Computed values

compound & symmetry & system & functional & density of states within about 0.4 eV of the Fermi energy [states/eV per atom] \\
\hline
Ca$_2$Rh$_4$AlSi$_3$ (calcium rhodium aluminum silicide) & #115 & V$_\text{Si}^{0}$ defect (5-fold site), 40-atom cell & rev-vdW-DF2 & 0.426 \\
IrAl$_2$O$_6$ (iridium aluminum oxide) & #136 & Zn$_\text{Al}$ defect, 1 in 8 & OFR2 & 0.447 \\
intermetallic Y$_2$AuZn$_3$Ga$_4$ & #21 & Ge$_\text{Ga}$ defect (site 1 of 3), 1 in 12 & HSE06 & 0.275 \\
Pt2Cu3 & C2/m & - & r2SCAN+D3(BJ)-ATM & 0.560 \\